With HSE06, we obtain for a Ti–vacancy defect pair (Ti(Si)–Vac(C)) in 4H-SiC (P6_3mc) (4H polytype, charge -1, spin 1/2, on the hexagonal site of C and the quasi-cubic site of Si, about Cs symmetry, nucleus: Si with 3 C at 1.90 to 1.91 Å and 1 Ti at 2.63 Å, 2.63 Å from the atom with the most spin) (remark: the isotropic part lacks core polarization) a smallest-magnitude principal value of the ²⁹Si hyperfine tensor of 32.8 MHz, a median-magnitude eigenvalue of A(²⁹Si) of 33.2 MHz and a largest-magnitude principal value of the ²⁹Si hyperfine tensor of 38.4 MHz. With HSE06, we obtain for a Ge–Fe defect pair (Ge(Si)–Fe(i)) in diamond cubic Si (Fd-3m) (charge +1, spin 3/2, about Cs symmetry, nucleus: Si with 4 Si at 2.33 to 2.39 Å and 1 Fe at 2.47 Å, 2.47 Å from the atom with the most spin) (remark: the isotropic part lacks core polarization) a smallest-magnitude principal value of the ²⁹Si hyperfine tensor of 4.10 MHz, a median-magnitude eigenvalue of A(²⁹Si) of 4.20 MHz and a largest-magnitude principal value of the ²⁹Si hyperfine tensor of 7.04 MHz. Calculations on P on Si's site in beta-Si3N4 (P63/m) (charge 0, spin 1/2, about C1 symmetry, nucleus: Si with 4 N at 1.72 to 1.74 Å, 3.13 Å from the atom with the most spin) with HSE06 (remark: this charge is never the stable one; the isotropic part lacks core polarization) yield a smallest-magnitude principal value of the ²⁹Si hyperfine tensor of -89.7 MHz, a median-magnitude eigenvalue of A(²⁹Si) of -90.1 MHz and a largest-magnitude principal value of the ²⁹Si hyperfine tensor of -106 MHz. With HSE06, we obtain for a vacancy–H defect pair (Vac(Si)–H(i)) in α-quartz SiO2 (P3_221) (charge +1, spin 1, about C1 symmetry, nucleus: Si with 4 O at 1.57 to 1.80 Å, part of the defect, 3.48 Å from the atom with the most spin) (remark: the isotropic part lacks core polarization) a smallest-magnitude principal value of the ²⁹Si hyperfine tensor of 0.53 MHz, a median-magnitude eigenvalue of A(²⁹Si) of 0.57 MHz and a largest-magnitude principal value of the ²⁹Si hyperfine tensor of -0.77 MHz. Calculations on a C-on-N substitution (C(N)) in sinoite (Si2N2O) (charge 0, spin 1/2, about C1 symmetry, nucleus: Si with 1 O at 1.62 Å, 2 N at 1.72 to 1.73 Å and 1 C at 1.81 Å, 1.81 Å from the atom with the most spin) with HSE06 (remark: the isotropic part lacks core polarization) yield a smallest-magnitude principal value of the ²⁹Si hyperfine tensor of 31.7 MHz, a median-magnitude eigenvalue of A(²⁹Si) of 34.7 MHz and a largest-magnitude principal value of the ²⁹Si hyperfine tensor of 36.2 MHz. With HSE06, we obtain for a vacant Si site (Vac(Si)) in zinc-blende Si0.5Ge0.5 (F-43m) (an ordered alloy, charge -2, spin 1, about C3v symmetry, nucleus: Si with 4 Ge at 2.40 Å, 6.2 Å from the atom with the most spin, mean of 3 alike) (remark: the ground state is unsure; the isotropic part lacks core polarization) a smallest-magnitude principal value of the ²⁹Si hyperfine tensor of -3.20 MHz, a median-magnitude eigenvalue of A(²⁹Si) of -3.40 MHz and a largest-magnitude principal value of the ²⁹Si hyperfine tensor of -5.32 MHz.